With DFT (r2SCAN), we obtain for Zr4Nb2C3Bi3 (C2/c) a number of electrons in occupied 6s states per Bi atom of 1.7, a Bi 6s-band center vs. EF (occupied states) of -11.55 eV, a number of electrons in occupied 6p states per Bi atom of 3.4 and a Bi 6p-band center vs. EF (occupied states) of -3.36 eV. With DFT (r2SCAN), we obtain for Lu2BiO2 (I4/mmm) a number of electrons in occupied 5d states per Lu atom of 1.4, a Lu 5d-band center vs. EF (occupied states) of -4.84 eV, a number of electrons in occupied 4f states per Lu atom of 14, a Lu 4f-band center vs. EF (occupied states) of -4.91 eV, a number of electrons in occupied 6s states per Bi atom of 1.7 and a Bi 6s-band center vs. EF (occupied states) of -10.82 eV. With r2SCAN+U, we obtain for TiNb3O2Cl7 (C2/c) a number of electrons in occupied 3p states per Cl atom of 5.3 and a centre of gravity of the occupied Cl 3p states with respect to the top of the valence band of -3.85 eV. With r2SCAN+rVV10, we obtain for C10H10Cl10Cu3N2 (P-1) a number of electrons in occupied 2p states per C atom of 2.6, a centre of gravity of the occupied C 2p states with respect to the top of the valence band of -5.56 eV, a number of electrons in occupied 3p states per Cl atom of 5.4 and a centre of gravity of the occupied Cl 3p states with respect to the top of the valence band of -2.37 eV. Calculations on KNa2O(OH) (I4mm) with DFT (r2SCAN) yield a number of electrons in occupied 3p states per K atom of 6.0, a centre of gravity of the occupied K 3p states with respect to the top of the valence band of -13.52 eV, a number of electrons in occupied 2p states per O atom of 5.3, a centre of gravity of the occupied O 2p states with respect to the top of the valence band of -1.37 eV, a number of electrons in occupied 1s states per H atom of 0.3 and a centre of gravity of the occupied H 1s states with respect to the top of the valence band of -5.52 eV. Calculations on La3ZnSi2 (Pnma) with DFT (r2SCAN) yield a number of electrons in occupied 5d states per La atom of 2.2, a La 5d-band center vs. EF (occupied states) of -1.72 eV, a number of electrons in occupied 4f states per La atom of 0.1, a La 4f-band center vs. EF (occupied states) of -1.31 eV, a number of electrons in occupied 3d states per Zn atom of 9.9 and a Zn 3d-band center vs. EF (occupied states) of -7.49 eV. With DFT (r2SCAN), we obtain for Ti4MnSb2 (I4/mcm) a number of electrons in occupied 5p states per Sb atom of 3.9 and a Sb 5p-band center vs. EF (occupied states) of -3.22 eV. Calculations on RbGeH (P2_1/m) with r2SCAN+rVV10 yield a number of electrons in occupied 4p states per Rb atom of 6.0, a centre of gravity of the occupied Rb 4p states with respect to the top of the valence band of -12.20 eV, a number of electrons in occupied 4s states per Ge atom of 1.5, a centre of gravity of the occupied Ge 4s states with respect to the top of the valence band of -7.68 eV, a number of electrons in occupied 4p states per Ge atom of 3.0 and a centre of gravity of the occupied Ge 4p states with respect to the top of the valence band of -2.23 eV. Calculations on Mg3ZnGa3Ge2 (P-62m) with DFT (r2SCAN) yield a number of electrons in occupied 4s states per Ge atom of 1.5, a Ge 4s-band center vs. EF (occupied states) of -8.87 eV, a number of electrons in occupied 4p states per Ge atom of 3.5 and a Ge 4p-band center vs. EF (occupied states) of -3.39 eV. Calculations on Sc3BS6 (Cmc21) with DFT (r2SCAN) yield a number of electrons in occupied 3d states per Sc atom of 1.6, a number of electrons in occupied 2p states per B atom of 2.3, a number of electrons in occupied 3p states per S atom of 4.7 and a centre of gravity of the occupied S 3p states with respect to the top of the valence band of -2.52 eV. With DFT (r2SCAN), we obtain for Ba5Ag5Zn2 (C2/m) a number of electrons in occupied 5p states per Ba atom of 6.0, a Ba 5p-band center vs. EF (occupied states) of -14.32 eV, a number of electrons in occupied 4d states per Ag atom of 9.9, an Ag 4d-band center vs. EF (occupied states) of -4.93 eV, a number of electrons in occupied 3d states per Zn atom of 10 and a Zn 3d-band center vs. EF (occupied states) of -7.57 eV. Calculations on Ni(IO3)2·4H2O (P2_1/c) with r2SCAN+rVV10 yield a number of electrons in occupied 3d states per Ni atom of 8.2, a centre of gravity of the occupied Ni 3d states with respect to the top of the valence band of -1.15 eV, a number of electrons in occupied 1s states per H atom of 0.4, a centre of gravity of the occupied H 1s states with respect to the top of the valence band of -7.85 eV, a number of electrons in occupied 5p states per I atom of 2.2 and a centre of gravity of the occupied I 5p states with respect to the top of the valence band of -5.85 eV. With DFT (r2SCAN), we obtain for Gd2Rh2Cd (Immm) a number of electrons in occupied 4d states per Cd atom of 9.9 and a Cd 4d-band center vs. EF (occupied states) of -9.08 eV. With DFT (r2SCAN), we obtain for CsP3O8 (P-3) a number of electrons in occupied 5p states per Cs atom of 6.0, a centre of gravity of the occupied Cs 5p states with respect to the top of the valence band of -5.30 eV, a number of electrons in occupied 3p states per P atom of 1.1, a centre of gravity of the occupied P 3p states with respect to the top of the valence band of -6.78 eV, a number of electrons in occupied 2p states per O atom of 5.0 and a centre of gravity of the occupied O 2p states with respect to the top of the valence band of -3.03 eV. With DFT (r2SCAN), we obtain for Nb4C2SbAs (P-6m2) a number of electrons in occupied 5p states per Sb atom of 3.4, a Sb 5p-band center vs. EF (occupied states) of -3.95 eV, a number of electrons in occupied 4s states per As atom of 1.5, an As 4s-band center vs. EF (occupied states) of -11.95 eV, a number of electrons in occupied 4p states per As atom of 3.6 and an As 4p-band center vs. EF (occupied states) of -4.02 eV. Calculations on Rb2Ag(SCN)3 (P21/c) with DFT (r2SCAN) yield a number of electrons in occupied 2p states per N atom of 3.7, a centre of gravity of the occupied N 2p states with respect to the top of the valence band of -3.44 eV, a number of electrons in occupied 3p states per S atom of 4.3 and a centre of gravity of the occupied S 3p states with respect to the top of the valence band of -2.67 eV.